Compound	Symmetry	System	experiment	Method	Remark	Electron effective mass [m_e]
In2SeS	P-3m1	+1% biaxial strain in the (0001) plane, other dimensions held	-	PBEsol+D3(BJ)	-	0.08
Al4TeSeS2	No. 156	-	-	rVV10	-	0.63
SnPbAg2Se4	No. 82	shear strain of +1.12% between the [110] and [001] directions	-	PBE+D3(BJ)	doubtful	0.42
AlSc5N6	No. 12	+0.5% uniaxial strain parallel to [100]	-	PBE	doubtful: the gap is so narrow that the bands may be inverted	0.26
Ta3VO10	Pm	on the lattice of Ta3NbO10	-	PBE	doubtful	0.95
ZrNCl	No. 166	(0001)-plane biaxial strain: -1.5%	-	r2SCAN+D3(BJ)	-	0.77
CrO3	Ama2	-	-	LDA	doubtful	6.55
hexagonal WO3	P6/mmm	-	WO3 (P21/c): electron mass 0.9 m_e (298 K, approximate value)	PBEsol	-	0.25
Li2TiWO6	P4/m	-	-	PBEsol	doubtful	0.48
ideal β-cristobalite SiO2	-	-	SiO2 (amorphous): electron mass 0.5 m_e (film, tunnelling effective mass, thermally grown thin oxide, Fowler-Nordheim tunnelling)	PBE	-	0.59
Zn3Mg2O5	No. 44	-	-	PBEsol	-	0.24
InScN2	No. 123	-	-	PBEsol	-	0.09